| compound | space group | method | result |
|---|---|---|---|
| V6Si5 | Ibam | r²SCAN | shortest V–Si bond length 2.35 Å; closest Si–Si contact distance 2.40 Å; closest V–V contact distance 2.40 Å |
| tetragonal YRh<sub>4</sub>Ge<sub>6</sub> | I-42m, No. 121 | r²SCAN | shortest Rh–Ge bond length 2.37 Å; shortest Y–Rh bond length 3.04 Å |
| ScCm2NbO7 | Imma | r²SCAN | shortest Nb–O bond length 1.98 Å; shortest Sc–O bond length 2.10 Å; nearest-neighbour distance d(Cm–O) 2.25 Å |
| rhombohedral K<sub>2</sub>NiP<sub>2</sub>O<sub>6</sub> | R-3m, No. 166 | r²SCAN+U | shortest P–O bond length 1.53 Å; shortest Ni–O bond length 2.09 Å; shortest K–O bond length 2.81 Å |
| Ti2Rh3Ga | P-3m1 | r²SCAN | shortest Rh–Ga bond length 2.59 Å; shortest Ti–Rh bond length 2.61 Å |
| monoclinic Ca<sub>3</sub>La<sub>2</sub>Pt<sub>2</sub> | C2/m, No. 12 | r²SCAN | shortest La–Pt bond length 2.83 Å; shortest Ca–Pt bond length 3.10 Å |
| Rb4U3NpO12 | I4/mmm | r²SCAN+U | shortest U–O bond length 2.08 Å; shortest Np–O bond length 2.11 Å; shortest Rb–O bond length 3.06 Å |
| orthorhombic LaMg<sub>4</sub>Co | Pmma, No. 51 | r²SCAN | shortest La–Co bond length 2.24 Å; shortest Mg–Co bond length 2.70 Å; closest Mg–Mg contact distance 2.86 Å |
| Zr3Au4Zn4 | Immm | r²SCAN | shortest Au–Zn bond length 2.57 Å; shortest Zr–Au bond length 2.99 Å; closest Zr–Zr contact distance 3.03 Å |
| tetragonal La<sub>2</sub>MgRh<sub>2</sub> | P4/mbm, No. 127 | r²SCAN | shortest La–Rh bond length 2.86 Å; shortest Mg–Rh bond length 2.97 Å |
| orthorhombic CmRhIr | Imma, No. 74 | r²SCAN | closest Ir–Ir contact distance 2.67 Å; closest Rh–Rh contact distance 2.67 Å; nearest-neighbour distance d(Cm–Rh) 3.13 Å |
| monoclinic Ce<sub>4</sub>TiO<sub>4</sub>Se<sub>4</sub> | C2/m, No. 12 | r²SCAN | shortest Ti–O bond length 1.92 Å; shortest Ce–O bond length 2.33 Å; shortest Ti–Se bond length 2.68 Å; shortest Ce–Se bond length 3.10 Å |
| hexagonal Er<sub>5</sub>Sb<sub>3</sub> | P6<sub>3</sub>/mcm, No. 193 | r²SCAN+rVV10 | shortest Er–Sb bond length 3.00 Å; closest Er–Er contact distance 3.09 Å |
| tetragonal ordered Zr<sub>2.5</sub>Ti<sub>0.5</sub>Pd<sub>2</sub> | P4/mmm, No. 123 | r²SCAN | shortest Zr–Pd bond length 2.83 Å; shortest Zr–Ti bond length 2.98 Å |
| BaLaPd4Sn2 | P-6m2 | r²SCAN | shortest Pd–Sn bond length 2.72 Å; shortest La–Pd bond length 2.96 Å; shortest Ba–Pd bond length 3.35 Å |
| AgV2Br8 | C2/m | r²SCAN+U+rVV10 | shortest V–Br bond length 2.32 Å; shortest Ag–Br bond length 2.83 Å |